the reaction CH3CH2OH* → CH2CH2OH* + H* on Cu(111) | r2SCAN+rVV10//rev-vdW-DF2 (remark: the same calculation in rev-vdW-DF2 missed its lab check) | energy barrier for the surface reaction from the adsorbed initial state: 1.36 eV | transition-state energy referenced to the vapor-phase reactant: 0.70 eV
Al(CH3)2F* → Al(CH3)2* + F* on Rh(111) | rev-vdW-DF2 (remark: this method missed its lab check) | energy barrier for the surface reaction from the adsorbed initial state: 1.45 eV | transition-state energy referenced to the vapor-phase reactant: -0.50 eV
the reaction C2H4* → CH2CH* + H* on Mo(321) | optB88-vdW//rev-vdW-DF2 (remark: the same calculation in rev-vdW-DF2 missed its lab check) | energy barrier for the surface reaction from the adsorbed initial state: 0.62 eV | transition-state energy referenced to the vapor-phase reactant: -0.99 eV
TaCl5* + NH3* formation from Ta(NH3)Cl5* on the (10-11) plane of ε-TaN with a terminating N layer | r2SCAN+rVV10//rev-vdW-DF2 (remark: the same calculation in rev-vdW-DF2 missed its lab check; the barrier may be far too high, as the path may not begin at the reactant's lowest pose; only an estimate, as no saddle converged) | energy barrier for the surface reaction from the adsorbed initial state: 0.29 eV
the reaction cyclo[CH2CH2CHCHCH2CHCHCH]* → cyclo[CCH2CH2CHCHCHCH2CH]* + H* on Al/Ir-terminated IrAl(110) | r2SCAN+rVV10//rev-vdW-DF2 (remark: the same calculation in rev-vdW-DF2 missed its lab check) | energy barrier for the surface reaction from the adsorbed initial state: 0.38 eV
elementary step *CoO(Me-amd) → *Co(Me-amd) + *O over Co(0001), Me-amd: N,N'-dimethylacetamidinate | r2SCAN+rVV10//rev-vdW-DF2 (remark: the same calculation in rev-vdW-DF2 missed its lab check; its magnetic state may differ from rev-vdW-DF2's) | energy barrier for the surface reaction from the adsorbed initial state: 1.17 eV
elementary step SiH2CH3* + * → CH3* + SiH2* on Si-terminated CoSi2(111) | RPBE//rev-vdW-DF2 | energy barrier for the surface reaction from the adsorbed initial state: 0.77 eV
SiHN(C(CH3)(NCH3))(CH3)* → SiN(C(CH3)(NCH3))(CH3)* + H* on the Ru/Si-terminated (110) surface of CsCl-type RuSi | r2SCAN+rVV10//rev-vdW-DF2 (remark: the same calculation in rev-vdW-DF2 missed its lab check) | energy barrier for the surface reaction from the adsorbed initial state: 1.29 eV
Ti(HBr)(NH2)(ads) → Ti(NH2)(ads) + HBr(ads) on mixed-terminated (N/Ti) TiN(100) | r2SCAN+rVV10//rev-vdW-DF2 (remark: the same calculation in rev-vdW-DF2 missed its lab check; freeing the products takes more than this barrier; a reactant or product has no intact minimum) | energy barrier for the surface reaction from the adsorbed initial state: 0.54 eV
reaction Al(N(CH3)2)(Cp)* → Al(Cp)* + N(CH3)2* on Al-terminated Al3Ti(110) | optB88-vdW//rev-vdW-DF2 (remark: the same calculation in rev-vdW-DF2 missed its lab check) | energy barrier for the surface reaction from the adsorbed initial state: 0.95 eV
NH3(ads) → NH2(ads) + H(ads) on Al3Sc(111) with mixed Al/Sc termination | rev-vdW-DF2 (remark: this method missed its lab check) | energy barrier for the surface reaction from the adsorbed initial state: 1.22 eV | transition-state energy referenced to the vapor-phase reactant: 0.19 eV
elementary step SiFI* + * → SiF* + I* on C54-TiSi2(111) with Si termination | rev-vdW-DF2 (remark: this method missed its lab check; the saddle has no imaginary mode on a rigid slab) | energy barrier for the surface reaction from the adsorbed initial state: 0.34 eV
elementary step cyclo[C(C(CH)(CH3))CHCHC(CH2)CHCH]* -> cyclo[C(C(C)(CH3))CHCHC(CH2)CHCH]* + H* on the Ru(10-11) surface | RPBE//rev-vdW-DF2 | energy barrier for the surface reaction from the adsorbed initial state: 0.49 eV
CH2CC(ads) → CHCC(ads) + H(ads) on CoSi(100) with mixed Co/Si termination | optB88-vdW//rev-vdW-DF2 (remark: the same calculation in rev-vdW-DF2 missed its lab check) | energy barrier for the surface reaction from the adsorbed initial state: 0.85 eV
the reaction Si3H8* → SiH3SiH2* + SiH3* on Si-terminated TaSi2(10-12) | r2SCAN+rVV10//rev-vdW-DF2 (remark: the same calculation in rev-vdW-DF2 missed its lab check; the barrier may be too low, as DFT didn't follow the whole path; it probably has a faster way to split; an earlier saddle may be higher; the top lies below the separated reactants or products) | energy barrier for the surface reaction from the adsorbed initial state: -0.16 eV | transition-state energy referenced to the vapor-phase reactant: -1.38 eV
decomposition of the NO adsorbate to N and O adatoms on silicon-terminated NbSi2(10-12) | optB88-vdW//rev-vdW-DF2 (remark: the same calculation in rev-vdW-DF2 missed its lab check; the surface itself rearranges) | energy barrier for the surface reaction from the adsorbed initial state: 0.33 eV